DFT results

Ag-In-Sn compound AgInSn2 in #123 | HSE06 | bulk modulus: 49 GPa